DFT results

With RPBE//rev-vdW-DF2, we obtain for *CH3CH2CH2CH → *CH3CH2CH2C + *H on Ni2Al3(10-11) (Al-terminated) an E_a from the adsorbed reactant of 1.52 eV.
With RPBE//rev-vdW-DF2, we obtain for Al(C2H5)3* → Al(C2H5)2* + C2H5* on C2H5-precovered (4.0 nm⁻²) Al/Rh-terminated RhAl(110) (A = 1.01 nm²) (remark: it may split as it lands; the barrier may be too high, as the path starts above the reactants' lowest state; the layer rearranges into a higher form than its reference, and a lower one may exist; the saddle is mainly another motion than the bond's breaking; the reactant is unbound in this method, so this means little) an E_a from the adsorbed reactant of 0.84 eV.
With RPBE//rev-vdW-DF2, we obtain for the reaction Ni(CH3CH(CH3)NCHCHNC(CH3)CH3)(iPr-dad)* → Ni(iPr-dad)* + CH3CH(CH3)NCHCHNC(CH3)CH3* on Ni/Si-terminated NiSi(010) (axes b < a < c) (iPr-dad: 1,4-diisopropyl-1,4-diazabutadiene) (remark: may include a sideways shift of the top layer, which this method favours; the top lies below the separated reactants or products) an E_a from the adsorbed reactant of -0.11 eV.
Calculations on SiF4* dissociation to SiF3* + F* on the Ru/Si termination of CsCl-type RuSi(110), F-precovered at 12.3 nm⁻² (A = 0.97 nm²) with optB88-vdW//rev-vdW-DF2 (remark: the same calculation in rev-vdW-DF2 missed its lab check on clean surfaces' barriers; the surface itself rearranges; the layer rearranges into a lower form than its reference; an adsorbed state may be short-lived; the layer has a lower arrangement that the search missed; counts from the reactant's rearranged layer; may include a further rebuilding of the surface) yield an E_a from the adsorbed reactant of 2.25 eV.